amorphous Al2O3 with a surface OH density of 7.2 nm⁻², surface Al atom (bonded to 5 O, and to F of the adsorbate; 2.1 Å below the adsorbate-free surface's top heavy atom) beside intact adsorbed CH2F2, coverage 0.90 × 10¹⁴ cm⁻² by HSE06 ΔSCF on r2SCAN+rVV10 geometries (remark: its lab check passed, but had no case like this; one small patch, and a learned potential made the glass; the surface is metastable, as it has a lower form; its calibration, in a metal, may not carry over) => core-level Al 2p3/2 binding energy (from the vacuum level of the adsorbate-free surface, calibrated to one measured line) 80.08 eV